Calculated properties

With DFT-PBEsol, we obtain for Ti on Zn's site in wurtzite ZnO (P63mc) (charge +2) a shortest Ti–O distance around Ti (×4) of 1.85 Å and a harmonic titanium–oxygen stretch constant for the 4 closest oxygen atoms of 15.2 eV/Å². Calculations on a substitutional titanium impurity at the hafnium site in monoclinic hafnium oxide (charge-neutral) with DFT-r2SCAN yield a distance between Ti and its nearest O neighbour of 1.89 Å, a bond-stretching force constant k between Ti and its nearest O neighbor of 7.6 eV/Å², a distance between Ti and its 2nd closest neighboring O atom of 1.93 Å, a Ti–O stretching force constant for the 2nd nearest O atom of 4.9 eV/Å², a Ti–O distance (3rd nearest O atom) of 2.03 Å and a Ti–O stretching force constant for the 3rd nearest O atom of 2.5 eV/Å².